DFT results

WC gives NaICl2 [C2/c] (+2% biaxial strain in the (001) plane) a V/N of 31.0 A^3/atom.
DFT-LDA gives rhombohedral C1 Se2 Ta2 [R-3m, rhombohedral] an enthalpy of formation of -0.88 eV per atom.
r²SCAN gives orthorhombic Ag3 Au1 Ta6 [Amm2, orthorhombic] an avg. distance from Ag to its 14 NNs of 3.028 Å.
HSE gives monoclinic Al1 Pd2 Pt2 [C2/m, monoclinic] a V/N of 14.7 A^3/atom.